Simulation summary

Formula & Functional & Remark & Nearest-neighbor Ru distance at the saddle point of the minimum-barrier hop [Å] & Vertical distance above the clean surface's outermost atom at the saddle of the minimum-barrier hop [Å] & Bader charge at the saddle point for the most favorable hop [e] & Size of the adatom's Hirshfeld spin moment at the activated state of the easiest hop [μ_B] \\
\hline
isolated W adatom on one Ru layer pseudomorphic with Ta(110) & PBEsol & the clean slab's structure differs between functionals; the added element's arrangement is assumed & 2.36 & 0.36 & 0.25 & 0.00 \\